Calculated properties

1. CH2CHCH* + O* → CH2CHC* + OH* on Rh(111): harmonic transition-state theory on r2SCAN+rVV10//rev-vdW-DF2 (remark: the same calculation in rev-vdW-DF2 missed its lab check on barriers; the slab's lower magnetic state isn't used) base-10 logarithm of the per-site forward rate constant in s⁻¹ at 200 °C and unit coverages 0.4, base-10 logarithm of the per-site forward rate constant in s⁻¹ at 300 °C and unit coverages 2.6, base-10 logarithm of the per-site forward rate constant in s⁻¹ at 400 °C and unit coverages 4.2, lg(k_rev/s⁻¹) at 300 °C, site-normalised, unit coverages 2.4
2. Si(CH3)3(OH)(ads) → Si(CH3)3(ads) + OH(ads) on Ru(0001): harmonic transition-state theory on r2SCAN+rVV10//rev-vdW-DF2 (remark: the same calculation in rev-vdW-DF2 missed its lab check on barriers) 200 °C forward rate constant, log10(k/s⁻¹) 0.0, 300 °C forward rate constant, log10(k/s⁻¹) 2.1, 400 °C forward rate constant, log10(k/s⁻¹) 3.5, lg(k_rev/s⁻¹) at 300 °C, site-normalised, unit coverages 2.0, log10 γ at 300 °C, γ = reaction probability per gas-surface collision -5.1
3. elementary step BCl2* + * → BCl* + Cl* on Mo(110): harmonic transition-state theory on r2SCAN+rVV10//rev-vdW-DF2 (remark: the same calculation in rev-vdW-DF2 missed its lab check on barriers) 200 °C forward rate constant, log10(k/s⁻¹) 12.2, 300 °C forward rate constant, log10(k/s⁻¹) 12.3, 400 °C forward rate constant, log10(k/s⁻¹) 12.4, lg(k_rev/s⁻¹) at 300 °C, site-normalised, unit coverages 1.1
4. Ti(C2H5)Cl3* + H* → TiCl3* + C2H6* on Al-terminated Al3Ti(110): harmonic transition-state theory on rev-vdW-DF2 (remark: this method missed its lab check on barriers) base-10 logarithm of the per-site forward rate constant in s⁻¹ at 200 °C and unit coverages 4.7, base-10 logarithm of the per-site forward rate constant in s⁻¹ at 300 °C and unit coverages 6.3, base-10 logarithm of the per-site forward rate constant in s⁻¹ at 400 °C and unit coverages 7.4, lg(k_rev/s⁻¹) at 300 °C, site-normalised, unit coverages 2.5
5. the reaction SiBr3Cl* → SiBr3* + Cl* on Si-terminated C49-TiSi2(021) (axes a < c < b): harmonic transition-state theory on r2SCAN+rVV10//rev-vdW-DF2 (remark: the same calculation in rev-vdW-DF2 missed its lab check on barriers) 200 °C forward rate constant, log10(k/s⁻¹) 5.3, 300 °C forward rate constant, log10(k/s⁻¹) 6.5, 400 °C forward rate constant, log10(k/s⁻¹) 7.5, lg(k_rev/s⁻¹) at 300 °C, site-normalised, unit coverages -5.4, log10 γ at 300 °C, γ = reaction probability per gas-surface collision -7.0
6. elementary step CH2CH(CH2)O* + * → CH2CH(CH)O* + H* on Ir(211): harmonic transition-state theory on optB88-vdW//rev-vdW-DF2 (remark: the same calculation in rev-vdW-DF2 missed its lab check on barriers) 200 °C forward rate constant, log10(k/s⁻¹) 3.8, 300 °C forward rate constant, log10(k/s⁻¹) 5.4, 400 °C forward rate constant, log10(k/s⁻¹) 6.5, lg(k_rev/s⁻¹) at 300 °C, site-normalised, unit coverages 2.7
7. elementary step AlHCl* + * → AlCl* + H* on W(110): harmonic transition-state theory on rev-vdW-DF2 (remark: this method missed its lab check on barriers; no saddle, as the path falls straight to the products) 200 °C forward rate constant, log10(k/s⁻¹) 12.4, 300 °C forward rate constant, log10(k/s⁻¹) 12.4, 400 °C forward rate constant, log10(k/s⁻¹) 12.4, lg(k_rev/s⁻¹) at 300 °C, site-normalised, unit coverages 11.0
8. elementary step CH4* → CH3* + H* on the Al-terminated (110) surface of γ-TiAl: harmonic transition-state theory on RPBE//rev-vdW-DF2 200 °C forward rate constant, log10(k/s⁻¹) -7.0, 300 °C forward rate constant, log10(k/s⁻¹) -4.0, 400 °C forward rate constant, log10(k/s⁻¹) -1.9, log10 γ at 300 °C, γ = reaction probability per gas-surface collision -16.9
9. reaction Ni(Me-amd)2* + H* → Ni(Me-amd)* + HMe-amd* on Si-terminated NiSi2(111), HMe-amd: N,N'-dimethylacetamidine, Me-amd: N,N'-dimethylacetamidinate: harmonic transition-state theory on RPBE//rev-vdW-DF2 (remark: the saddle is only one stage's, and another may be higher; DFT didn't follow the whole path) base-10 logarithm of the per-site forward rate constant in s⁻¹ at 200 °C and unit coverages -1.5, base-10 logarithm of the per-site forward rate constant in s⁻¹ at 300 °C and unit coverages 1.1, base-10 logarithm of the per-site forward rate constant in s⁻¹ at 400 °C and unit coverages 2.8, lg(k_rev/s⁻¹) at 300 °C, site-normalised, unit coverages -7.9
10. the reaction CH2OH* → CHOH* + H* on Si-terminated Mo5Si3(110): harmonic transition-state theory on optB88-vdW//rev-vdW-DF2 (remark: the same calculation in rev-vdW-DF2 missed its lab check on barriers; the barrier may be too low, as DFT didn't follow the whole path) 200 °C forward rate constant, log10(k/s⁻¹) 7.1, 300 °C forward rate constant, log10(k/s⁻¹) 8.2, 400 °C forward rate constant, log10(k/s⁻¹) 9.0, lg(k_rev/s⁻¹) at 300 °C, site-normalised, unit coverages 7.8